At the r2SCAN+rVV10 level, PbLaSe₃ (space group P2₁/c) shows a net magnetization of 0.0 μB/atom.

According to r2SCAN+rVV10, the (100) surface of Na2BSO4F3 (space group P-1) has an ionisation energy of 7.3 eV.